{"formula": "Ba2Au3AlGe4", "sg": "#115", "xc": "r2SCAN meta-GGA", "reflectivity (450 nm) [%]": 49, "reflectivity (550 nm) [%]": 49, "reflectivity (633 nm) [%]": 50, "reflectivity (650 nm) [%]": 50}
{"formula": "Pd6PtCu5", "sg": "#65", "xc": "r2SCAN meta-GGA", "reflectivity (450 nm) [%]": 57, "reflectivity (550 nm) [%]": 64, "reflectivity (633 nm) [%]": 68, "reflectivity (650 nm) [%]": 69}
{"formula": "Ca2Ni3Rh", "sg": "#166", "xc": "r2SCAN meta-GGA", "reflectivity (450 nm) [%]": 51, "reflectivity (550 nm) [%]": 56, "reflectivity (633 nm) [%]": 61, "reflectivity (650 nm) [%]": 62}
{"formula": "AgTe2S4", "sg": "#12", "xc": "r²SCAN+rVV10", "reflectivity (450 nm) [%]": 49, "reflectivity (550 nm) [%]": 43, "reflectivity (633 nm) [%]": 45, "reflectivity (650 nm) [%]": 45}
{"formula": "Ca2PdZn", "sg": "#11", "xc": "r2SCAN meta-GGA", "reflectivity (450 nm) [%]": 54, "reflectivity (550 nm) [%]": 67, "reflectivity (633 nm) [%]": 64, "reflectivity (650 nm) [%]": 63}
{"formula": "AgSnGeS4", "sg": "#74", "xc": "r2SCAN meta-GGA", "reflectivity (450 nm) [%]": 28, "reflectivity (550 nm) [%]": 28, "reflectivity (633 nm) [%]": 27, "reflectivity (650 nm) [%]": 27}
{"formula": "IrAlSi", "sg": "Amm2", "xc": "r2SCAN meta-GGA", "reflectivity (450 nm) [%]": 42, "reflectivity (550 nm) [%]": 44, "reflectivity (633 nm) [%]": 44, "reflectivity (650 nm) [%]": 44}
{"formula": "ScMgPtAu", "sg": "F-43m", "xc": "r2SCAN meta-GGA", "reflectivity (450 nm) [%]": 40, "reflectivity (550 nm) [%]": 51, "reflectivity (633 nm) [%]": 74, "reflectivity (650 nm) [%]": 78}
{"formula": "La2Pt4AsP3", "sg": "#115", "xc": "r2SCAN meta-GGA", "reflectivity (450 nm) [%]": 44, "reflectivity (550 nm) [%]": 43, "reflectivity (633 nm) [%]": 44, "reflectivity (650 nm) [%]": 44}
{"formula": "Sc3Ge5", "sg": "#43", "xc": "r2SCAN meta-GGA", "reflectivity (450 nm) [%]": 54, "reflectivity (550 nm) [%]": 55, "reflectivity (633 nm) [%]": 55, "reflectivity (650 nm) [%]": 55}
{"formula": "Ru3S8", "sg": "#148", "xc": "r2SCAN meta-GGA", "reflectivity (450 nm) [%]": 41, "reflectivity (550 nm) [%]": 36, "reflectivity (633 nm) [%]": 35, "reflectivity (650 nm) [%]": 34}
{"formula": "Li5Hg3", "sg": "Cmmm", "xc": "r2SCAN meta-GGA", "reflectivity (450 nm) [%]": 86, "reflectivity (550 nm) [%]": 85, "reflectivity (633 nm) [%]": 83, "reflectivity (650 nm) [%]": 83}